DFT results

compound & symmetry & system & functional & remark & result & measured \\
\hline
rhombohedral Bi4S3 & #166 & - & rev-vdW-DF2 & - & DOS near E_F (about ±0.4 eV) 0.175 states/eV per atom & - \\
HfZrTiSe6 & P312 & - & r2SCAN+D3(BJ) & - & calculated bandgap 0.3 eV & - \\
trigonal Al2In4P5As & #156 & - & GW (G0W0@r2SCAN) & - & calculated bandgap 1.6 eV & - \\
tetragonal CrBaS2 & #129 & -3% (001) biaxial strain & DFT (PBEsol) & - & E(ε) − E(0) 23.29 meV per atom; avg. in-plane stress (+ = tension) -5.542 GPa & - \\
orthorhombic C8O4Te2 & #58 & - & HLE17 & - & conduction-band effective mass 2.04 mₑ & - \\
AgInSe2 & R-3m & - & mBEEF & - & E_form -0.3 eV atom⁻¹ & AgInSe2 (I-42d): formation enthalpy = -241.8 kJ/mol \\
tetragonal Al4Cu3La2Mg & #115 & -3.6% (100) biaxial strain & MGGAC & - & calculated bandgap 0.0 eV & - \\
orthorhombic Sn4Mn4YGd2 & #71 & - & PET-OMat-S (machine-learned potential) & not the ground state & mean atomic volume 22 Å3/atom & - \\
tetragonal In4P3Bi & #121 & - & hybrid DFT (HSE06) & - & calculated lowest direct band-gap energy E_dir 0.481 eV & - \\
hexagonal Pd2ZrSb & #194 & - & DFT (r2SCAN) & - & compression modulus 149 GPa & - \\
tetragonal AuV & #123 & - & WC & - & mean atomic volume 15 Å3/atom & - \\
monoclinic Si2H4O2SSe & #7 & - & GLLB-SC & - & calculated bandgap 5.2 eV & - \\
orthorhombic AgMg3Nb6 & #38 & lattice parameters set to Nb6AgHg3 values & DFT (PBEsol) & - & θ_D^el 331.3 K & - \\
orthorhombic Au5Fe2Si & #55 & - & HISS & not the ground state & net magnetic moment μ 0.8 Bohr magnetons per atom & - \\
tetragonal AlNi2Li & #123 & - & DFT (PBEsol) & - & compression modulus 112 GPa & - \\
tetragonal CuBaSeF & #129 & lattice parameters set to SrCuSeF values & DFT (LDA) & - & calculated lowest direct band-gap energy E_dir 1.176 eV & CuBaSeF (P4/nmm): band gap = 3.0 eV (298 K, bulk, undoped) \\